First-principles data

Compound & Space group & Functional & Result \\
\hline
Mg2GeZnO4 & Pmm2 & G0W0+BSE & n_BSE(589 nm) 2.364 \\
In3GaAlP5 & R3m & PBEsol & elastic modulus C13 40.72 GPa; elastic modulus C33 142.1 GPa; elastic modulus C44 32.71 GPa; νH 0.282; empirically estimated Vickers hardness 5.613 GPa; aggregate compressional wave velocity VP 5.367 km s⁻¹ \\